{"formula": "La2Pt3AuSi4", "sg": "P-4m2", "xc": "DFT (r2SCAN)", "imaginary part of the dielectric constant due to interband transitions at 0.5 eV": 50, "imaginary part of the dielectric constant due to interband transitions at 0.75 eV": 27, "imaginary part of the dielectric constant due to interband transitions at 1 eV": 24, "imaginary part of the dielectric constant due to interband transitions at 1.25 eV": 20, "imaginary part of the dielectric constant due to interband transitions at 1.5 eV": 15, "imaginary part of the dielectric constant due to interband transitions at 2 eV": 13}
{"formula": "tetragonal Zn7CuY2", "sg": "P-4m2", "xc": "DFT (r2SCAN)", "imaginary part of the dielectric constant due to interband transitions at 0.5 eV": 77, "imaginary part of the dielectric constant due to interband transitions at 0.75 eV": 47, "imaginary part of the dielectric constant due to interband transitions at 1 eV": 29, "imaginary part of the dielectric constant due to interband transitions at 1.25 eV": 18, "imaginary part of the dielectric constant due to interband transitions at 1.5 eV": 11, "imaginary part of the dielectric constant due to interband transitions at 2 eV": 6.2}